Ag₂S₃ (#15) was studied in hybrid DFT (HSE06), where its net magnetic moment μ equals 0.0 μB/atom.
Within DFT (r2SCAN), Ta₃Ir₄Al (#123) is found to have a net magnetic moment μ of 0.0 μB/atom.
Within DFT (r2SCAN), ScNiBC (P4/nmm) is found to have a net magnetic moment μ of 0.0 μB/atom.
TaFe₄Ir (#216) was studied in DFT (r2SCAN), where its net magnetic moment μ equals 1.6 μB/atom.
InBr2 (Pnna) was studied in r2SCANh, where its net magnetic moment μ equals 0.0 μB/atom.
Pb₂Bi₂Se₄S (#164) was studied in HSE06+D3, where its net magnetic moment μ equals 0.0 μB/atom.
Ca₂Sn₃O₈ (#12) was studied in r2SCANh, where its net magnetic moment μ equals 0.0 μB/atom.
Within DFT (r2SCAN), Tm3GaN (Pm-3m) (remark: 4f moments left out) is found to have a net magnetic moment μ of 0.0 μB/atom.
Within r2SCANh, Tl3TaO4 (Imm2) is found to have a net magnetic moment μ of 0.0 μB/atom.
Within r2SCAN+rVV10, holmium aluminate perovskite (remark: 4f moments left out) is found to have a net magnetic moment μ of 0.0 μB/atom.
Within DFT (r2SCAN), TiMo₂B₂ (#127) is found to have a net magnetic moment μ of 0.0 μB/atom.
Within DFT (r2SCAN), ScRuP (#189) is found to have a net magnetic moment μ of 0.0 μB/atom.
Hf2NiGa3 (R-3m) was studied in DFT (PBEsol), where its net magnetic moment μ equals 0.0 μB/atom.
Within r2SCAN+rVV10, InAsF6 (R-3) is found to have a net magnetic moment μ of 0.0 μB/atom.
Ti₃InB (#221) was studied in DFT (r2SCAN), where its net magnetic moment μ equals 0.0 μB/atom.
Within DFT (r2SCAN), Ti6TaRh5 (Immm) is found to have a net magnetic moment μ of 0.0 μB/atom.